Calculated properties

Ba4SrGaAl5 in P-6m2, neutral Al vacancy (3-fold site), 33-atom cell; DFT (r2SCAN); DOS within ~0.4 eV of EF 0.623 states/eV per atom
Ba2Si (dibarium silicide) in Pnma, (010) slab, 13.2 Å thick film; TASK; calculated bandgap energy 1.00 eV